amorphous InGaZnO4 (cooled at 3 K/ps), In atom (bonded to 6 O; 2.81 Å from the defect) at interstitial H (charge -1; as a hydroxyl; nearest metals Ga at 2.4 Å, In at 2.5 Å, In at 2.8 Å, In at 3.2 Å and Zn at 3.3 Å)
functional: HSE06 on r²SCAN geometries
remark: such values missed their lab check, which had only other elements; a learned potential made the glass; it may ionize in a larger cell; metals trap two of the electrons, and in HSE06 such forms are almost never as stable as charge +1; includes a lasting rearrangement of the glass
C_Q(¹¹⁵In): 184 MHz

cleavage of oxygen from surface-bound RuO₄, with RuO₃ and O both staying adsorbed, on RuAl(100) terminated by aluminum
functional: RPBE//rev-vdW-DF2
remark: the surface itself rearranges; the barrier may be too low, as DFT didn't follow the whole path
activation energy (Ea) relative to the adsorbed reactant state: 0.73 eV

dissociation of adsorbed SiClCH₂CHCH₂ into adsorbed SiCH₂CHCH₂ and an adsorbed Cl atom on Si-terminated IrSi(011) (axes b < a < c)
functional: optB88-vdW//rev-vdW-DF2
remark: not checked against measurements
surface reaction energy ΔE, each adsorbate in its own cell: -0.12 eV

a-SiO₂ with a surface OH coverage of 4.1 per nm², reaction O-H* + Hf(NMe2)4 → O-Hf(NMe2)3* + HNMe2 (Hf(NMe2)4 = tetrakis(dimethylamido)hafnium) at a full inhibitor layer of bis(dimethylamino)dimethylsilane (bound by SiMe2(NMe2)2 + H* → SiC4H12N* + C2H7N; 2.1 per nm²), less one molecule per cell,, A = 1.45 nm² per cell
functional: rev-vdW-DF2//r²SCAN+rVV10
remark: not checked against measurements; one patch of a glass that a learned potential made; the reference layer relaxed to a lower form; the slab has a lower form
reaction energy with the products still adsorbed, referenced to the separated reactants: -1.64 eV
reaction energy from the separated reactants to the separated products: -1.12 eV

a-SiN:H with 20 at.% H (Si₄₄N₆₂H₂₆ model), reaction Si-H + NH3 → Si-NH2 + H2 of one molecule with one Si-H bond, single 1.48 Å bond chosen as typical, d(Si–H) = 1.48 Å and d(Si–N) = 1.73, 1.74, 1.81 Å at the attacked Si, leaving H coordinated to 1 Si
functional: PBE0-D3(BJ) on r²SCAN+rVV10 geometries
remark: barely checked against measurements; the glass is a bond-switching model; probably about 0.2 eV too low, to judge by coupled cluster on molecules; includes a lasting rearrangement of the glass
relative TS energy ΔETS (w.r.t. the gas-phase reactant and guest-free glass): 1.70 eV

amorphous In-Ga oxide (In:Ga = 1:5), Ga atom (bonded to 5 O; 2.35 Å from the defect) at interstitial H (charge +1; as a hydroxyl; nearest metals Ga at 2.4 Å, Ga at 2.5 Å, In at 2.7 Å, Ga at 2.8 Å and Ga at 3.0 Å)
functional: HSE06 on r²SCAN geometries
remark: such values missed their lab check; a learned potential made the glass
⁷¹Ga C_Q: 7.7 MHz

ZrPdSi (Pnma), after r2SCAN structural relaxation, unit cell with b < a < c
functional: r²SCAN + Boltzmann transport with a constant relaxation time
remark: this method missed its lab check on Hall coefficients for a constant mean free path
ordinary Hall coefficient R0 at 295 K in a weak field parallel to a (negative for electron-like carriers): -214 ×10⁻¹⁰ m³/C
295 K ordinary Hall coeff. (low field, B along b, − for electrons, + for holes): 64.6 ×10⁻¹⁰ m³/C
low-field ordinary RH (295 K, H ∥ c): 22.7 ×10⁻¹⁰ m³/C
ordinary Hall coefficient R0 in the weak-field limit at 295 K, averaged over directions (negative for electron-like carriers): -42.3 ×10⁻¹⁰ m³/C

Co at the symmetric [11̄00] tilt grain boundary with (112̄4) boundary plane in hcp Ru, one Ru atom replaced by solute per 0.65 nm² of GB, 1.2 Å from the boundary plane
functional: r²SCAN
remark: this method missed its lab check
E_seg relative to a substitutional site in bulk Ru (negative if bound): -0.41 eV